Computed values

According to r2SCAN molecular dynamics, the recoil ejection of SiCl from the surface of β-Si₃N₄ (0001) with surface densities of 6.0 Cl and 6.0 NH per square nanometre (kick along the outward normal to the group SiCl as a whole, which has 3 Si-N bonds to the surface and whose Si lies 1.80 Å below the highest atom, 1.50 nm² cell at 0 K, one trajectory after a recoil of 33.22 eV, the departing fragment being the kicked atoms with any ligands that hung on them, less any that have broken away) has a sphere-projected magnetic moment of the leaving fragment at 43.42 fs of 0.02 Bohr magnetons, a sphere-projected magnetic moment of the leaving fragment at 50.99 fs of 0.06 Bohr magnetons, a sphere-projected magnetic moment of the leaving fragment at 58.83 fs of 0.06 Bohr magnetons, a sphere-projected magnetic moment of the leaving fragment at 101.38 fs of 0.51 Bohr magnetons and a sphere-projected magnetic moment of the leaving fragment at 119.38 fs of 0.55 Bohr magnetons.